DFT results

Mn<sub>5</sub>V<sub>4</sub>O<sub>12</sub> (C2/c) | r2SCAN+U | density 4.76 g/cm³ | energy above competing phases 10 meV/atom
In<sub>2</sub>Ti<sub>2</sub>O<sub>7</sub> (Pnma) | DFT (r2SCAN) | density 5.90 g/cm³ | energy above competing phases 71 meV/atom | cohesive energy 5.68 eV/atom
cubic double perovskite Ba<sub>2</sub>ZnWO<sub>6</sub> | DFT (r2SCAN) | density 7.67 g/cm³ | energy above competing phases -17 meV/atom | cohesive energy 5.76 eV/atom
clinopyroxene-type LiVO<sub>3</sub> | DFT (r2SCAN) | density 3.03 g/cm³ | energy above competing phases -4 meV/atom | cohesive energy 5.48 eV/atom [experimental value: density 3.0005 g/cm³ (monoclinic)]
ordered ZnSnSb<sub>0.5</sub>P<sub>1.5</sub> (C2) | r2SCAN+rVV10 | density 4.98 g/cm³ | energy above competing phases 32 meV/atom | cohesive energy 3.15 eV/atom
Ni<sub>7</sub>PdSi<sub>8</sub> (P-1) | DFT (r2SCAN) | density 6.27 g/cm³ | energy above competing phases 21 meV/atom | cohesive energy 5.09 eV/atom | states at Fermi level 0.27 per eV per atom
ZnIn<sub>2</sub>O<sub>4</sub> (P4<sub>1</sub>22) | DFT (r2SCAN) | density 6.75 g/cm³ | energy above competing phases 60 meV/atom | cohesive energy 4.25 eV/atom
FeCo<sub>3</sub>Ge (R-3m) | DFT (r2SCAN) | density 8.91 g/cm³ | energy above competing phases 30 meV/atom | cohesive energy 4.68 eV/atom | states at Fermi level 0.35 per eV per atom
Ho<sub>2</sub>TeSe<sub>2</sub> (Fddd) | hybrid DFT (HSE06) | density 6.67 g/cm³ | energy above competing phases 5 meV/atom
CuCrSbO6 (P42nm) | r2SCAN+U | density 6.01 g/cm³ | energy above competing phases 55 meV/atom
chalcopyrite ZnGeSb2 (I-42d) | r2SCAN+rVV10 | density 5.65 g/cm³ | energy above competing phases 15 meV/atom | cohesive energy 2.86 eV/atom
Ga<sub>4</sub>SnSb<sub>2</sub>Se (I-42m) | DFT (r2SCAN) | density 5.36 g/cm³ | energy above competing phases 44 meV/atom | cohesive energy 3.03 eV/atom
Pd4Zn9 (I-42m) | DFT (r2SCAN) | density 9.05 g/cm³ | energy above competing phases 56 meV/atom | cohesive energy 2.65 eV/atom | states at Fermi level 0.35 per eV per atom
ordered W<sub>0.5</sub>Mo<sub>0.5</sub> (Fd-3m) | DFT (r2SCAN) | density 14.72 g/cm³ | energy above competing phases 7 meV/atom | cohesive energy 6.80 eV/atom | states at Fermi level 0.51 per eV per atom
MgSc<sub>2</sub>S<sub>3</sub> (P-3m1) | DFT (r2SCAN) | density 3.28 g/cm³ | energy above competing phases 23 meV/atom | cohesive energy 5.06 eV/atom | states at Fermi level 0.35 per eV per atom
BaMn<sub>2</sub>O<sub>4</sub> (P2<sub>1</sub>/m) | r2SCAN+U | density 5.29 g/cm³ | energy above competing phases 11 meV/atom
MgZnTe2 (P-4m2) | DFT (r2SCAN) | density 4.60 g/cm³ | energy above competing phases 20 meV/atom | cohesive energy 2.73 eV/atom
Sc<sub>4</sub>ZrN<sub>4</sub> (I4/m) | DFT (r2SCAN) | density 4.67 g/cm³ | energy above competing phases 52 meV/atom | cohesive energy 6.44 eV/atom | states at Fermi level 0.27 per eV per atom
RbErZnSe3 (Cmcm) | DFT (r2SCAN) | density 5.40 g/cm³ | energy above competing phases -11 meV/atom
LuFe<sub>4</sub>Al<sub>8</sub> (I4/mmm) | DFT (r2SCAN) | density 5.47 g/cm³ | energy above competing phases -29 meV/atom | cohesive energy 4.36 eV/atom | states at Fermi level 0.45 per eV per atom
BiCuP<sub>2</sub>Se<sub>6</sub> (P-31c) | r2SCAN+rVV10 | density 5.45 g/cm³ | energy above competing phases 18 meV/atom | cohesive energy 3.21 eV/atom
Pt<sub>3</sub>Cu (Cmmm) | DFT (r2SCAN) | density 18.62 g/cm³ | energy above competing phases -19 meV/atom | cohesive energy 5.38 eV/atom | states at Fermi level 0.73 per eV per atom
Ag2CrO2 (P-3m1) | DFT (r2SCAN) | density 7.64 g/cm³ | energy above competing phases 8 meV/atom | cohesive energy 4.31 eV/atom | states at Fermi level 0.34 per eV per atom
In3AsP2 (Cc) | DFT (r2SCAN) | density 5.00 g/cm³ | energy above competing phases 3 meV/atom | cohesive energy 3.19 eV/atom